Simulation summary

1. EuHCl in P4/nmm, La substituting for Eu, 1 in 8: BEEF-vdW (remark: doubtful) net spin moment of the cell 49.48 μB, largest spin moment on one atom 6.674 μB